Computed values

Compound & Symmetry & System & Method & Remark & Result \\
\hline
tetragonal ZrSiO₄ & I4₁/amd, tetragonal & Nᵢ, atoms exchanged with reservoirs of the pure elements & r2SCAN with HSE06 band edges & a lower state may be missing; not checked against measurements & defect formation enthalpy with the Fermi energy at midgap 5.11 eV; favoured charge state with the Fermi energy at the middle of the band gap -1 e \\
θ-TaN(0001), with a full layer of NH in the places of the next N & - & band of the bend of NH bonded to three Ta (the 3rd highest in wavenumber of 3 such; 11 modes per cell), 0.9 nm² cell & r2SCAN+rVV10 & such values missed their lab check in r2SCAN+rVV10; an idealized termination & intensity-weighted centroid of the harmonic frequencies 619 cm⁻¹; harmonic frequency ω of the deuterated analog (D for H) 493 cm⁻¹ \\
SiH₃N(CH₃)₂(ads) → SiH₂N(CH₃)₂(ads) + H(ads) on Si-terminated CoSi₂(111), PF₃-precovered at 1.8 nm⁻² & - & slab cell with a surface area of 1.12 nm² & harmonic transition-state theory on optB88-vdW//rev-vdW-DF2 & the same calculation in rev-vdW-DF2 missed its lab check on clean surfaces' barriers; may be too fast, as any rise to the separated fragments isn't counted & log10(kf/s⁻¹) at 200 °C 7.2; log10(kf/s⁻¹) at 300 °C 8.1; log10(kf/s⁻¹) at 400 °C 8.8 \\
adsorbate-free Cu(111) & - & O atom (bonded to C and Sn) of intact adsorbed Sn(OMe)4, at a coverage of 1.14/nm² & r2SCAN ΔSCF on r2SCAN+rVV10 geometries & not checked against measurements; partly dissociated, with a bond stretched by over 18%; a charge-transfer final state, so the main line may lie higher & core-level O 1s binding-energy shift (relative to O bonded to C and Sn in gaseous Sn(OMe)4, after adding the adsorbate-free surface's work function) -1.76 eV; final-state (screening) part of the O 1s shift (relative to O bonded to C and Sn in gaseous Sn(OMe)4, after adding the adsorbate-free surface's work function) -1.97 eV \\
gaseous VCl3(NHtBu) & - & name: (tert-butylamido)trichlorovanadium & B2GP-PLYP-D3(BJ)//ωB97X-D3(BJ) & not checked against measurements; the double hybrid and the other functionals disagree; spin-contaminated; the ion is at best metastable & AIE 6.76 eV \\
regular O atom (as a self-trapping site) near the interface of amorphous HfO2 on amorphous SiO2 & - & distance to interface 2 = 4.6 Å, in a-HfO₂, Hf coordination number 2 & TASK & one site in one model; a metastable level in HSE06; the glass itself may hold the carrier; the defect moves or rebonds away from this site; not converged with the cell's size; the same calculation in HSE06 missed its lab check & (+3/+2) charge transition level above the VBM of amorphous HfO₂ 0.33 eV; (+2/+1) charge transition level above the VBM of amorphous HfO₂ 0.67 eV \\
S out-diffusion at Si-terminated Mo₃Si(110) & - & sulfur at 1.5 atoms per nm², moving from its lowest energy minimum at depths of 2.15 to 4.3 Å to its lowest at depths up to 2.15 Å & BEEF-vdW + harmonic transition-state theory on rescaled rev-vdW-DF2 geometries and vibrations & not checked against measurements; metastable, as a structure with a displaced host atom lies over 1 eV lower & log₁₀(k/s⁻¹) at 200 °C 3.0; log₁₀(k/s⁻¹) at 300 °C 4.7; log₁₀(k/s⁻¹) at 400 °C 5.9 \\
Cl adsorbed on clean Ru(10-10), coverage 2.2 nm⁻² & - & 0.92 nm² slab cell & r2SCAN+rVV10 & from a provisional projection; its electronic state is in doubt; r2SCAN+rVV10's magnetism here may be an artefact & mean Cl-Ru ICOHP for added Cl bonded to 2 Ru -2.48 eV; average Cl–Ru ICOBI of added Cl atoms coordinated to 2 Ru 0.37 \\
a Ge dangling bond (backed by two Si and one Ge) with added O near the interface of SiO2 on relaxed Si0.5Ge0.5(001) & - & 0.9 Å into the Si0.5Ge0.5 from interface 1 & HISS & one site in one model; a lower structure may be missing; the passivant also bonds to other atoms; its rebonding leaves an atom further out short of a bond; the same calculation in HSE06 missed its lab check & (+1/0) charge transition level above the VBM of Si₀.₅Ge₀.₅ 0.15 eV; (0/-1) charge transition level above the VBM of Si₀.₅Ge₀.₅ 1.07 eV \\
MoOI₂ on the Mo/Si-terminated (110) surface of tetragonal MoSi₂ & - & - & detailed balance with unit sticking on optB88-vdW//rev-vdW-DF2 & the same calculation in rev-vdW-DF2 missed its lab check on binding energies & log10 k_des(200 °C) in s⁻¹ -35.2; log10 k_des(300 °C) in s⁻¹ -25.7; log10 k_des(400 °C) in s⁻¹ -19.0 \\
non-crystalline Si₄O₅N₂ & - & reaction Si-O + HCl → Si-Cl + H-O of one molecule with one Si-O bond, single typical site: bond length 1.62 Å, Si under attack with 3 O and 1 N neighbors, departing O with 2 Si neighbors and a bond angle of 124° & transition-state theory on r2SCAN+rVV10 & not checked against measurements; a learned potential made the glass; may be several orders of magnitude too high; the attacked bond doesn't fully break; no tunnelling or back reaction & lg k at 25 °C (rate constant k in s⁻¹, reactant molecule already beside the bond) -18.8; log10(r/s⁻¹) for the per-bond rate r at 25 °C and an equilibrium gas pressure of 1 bar -25.2 \\
H at an interstitial site in amorphous In-Mg oxide (In:Mg = 5:1 at. ratio) & - & realization no. 1 of the 145-atom cell & r2SCAN & a learned potential made the glass; not checked against measurements; the RPA puts such levels lower in energy; the trap may ionise in a larger cell & +1/-1 transition level depth below the conduction band edge, from the global-minimum site of each charge state -1.08 eV \\
beta-Ga2O3 & C2/m & Ca on Ga's site, charge 0, spin 1/2, on the Ga site with 6 O at a mean 2.00 Å, about C1 symmetry, nucleus: Ga with 6 O at 1.94 to 2.07 Å, 2.07 Å from the atom with the most spin & DD-PBE0 on HSE06 geometries & - & nuclear quadrupole coupling constant (NQCC) of gallium-69 15.7 MHz; spin-up minus spin-down electron count in the atom's Voronoi cell -0.005 electrons \\
antipolar orthorhombic (Pbca) Hf0.5Zr0.5O2 with N on 3.12% of the anion sites and compensating vacancies on 1.56% of the O sites & - & clamped to the polar phase's (111) plane at 0% biaxial strain, in its own lowest orientation, one quasi-random Hf16Zr16O61N2 cell & r2SCAN & not checked against measurements & energy above the polar Pca2_1 film -8.8 meV per formula unit \\
hydroxylated (0001) surface of α-Al₂O₃ at a bridging OH coverage of 15.3 nm⁻² & - & band of the O-H stretch of OH bonded to two Al (the lower in wavenumber of 2 such; one mode per cell) at the reacting site before the step Ru(chd)(CO)3 → Ru(chd)(CO)2* + CO (chd = 1,3-cyclohexadiene), 1.4 nm² per periodic cell & r2SCAN+rVV10 & such values missed their lab check in r2SCAN+rVV10 & wave number (harmonic) 3806 cm⁻¹; band position with Morse anharmonic correction 3619 cm⁻¹; harmonic frequency ω of the deuterated analog (D for H) 2769 cm⁻¹ \\
amorphous In-Ga oxide (In:Ga = 2:1) & - & Ga atom (bonded to 5 O; 2.90 Å from the defect) at an O vacancy (charge +2; the missing O was bonded to 2 In and 1 Ga; nearest metals Ga at 2.0 Å, In at 2.3 Å, In at 2.6 Å, Ga at 2.9 Å and Ga at 3.7 Å) & HSE06 on r2SCAN geometries & such values missed their lab check; a learned potential made the glass & NQCC C_Q for Ga-71 10.8 MHz \\